Computed values

Crystal	Case	Functional	Remark	Calculated Eg(Γ) before the molecule arrives [eV]	Calculated cell bandgap at the Γ point with the molecule adjacent, prior to reaction [eV]	Calculated zone-centre energy gap of the cell at the reaction's saddle point [eV]	Calculated cell bandgap at the Γ point after the reaction [eV]
amorphous SiOCN containing 11 atomic percent hydrogen (modeled as Si40O40N18C10H14)	reaction Si-N + HF → Si-F + H-N of one molecule with one Si-N bond, single site selected for a low product, r(Si–N) = 1.75 Å, 2 O + 2 N on the attacked Si, 3 Si on the leaving N, angles to the bond 125°/126°	PBE0-D3(BJ) on r2SCAN+rVV10 geometries	the glass is a bond-switching model	6.04	6.04	6.09	5.95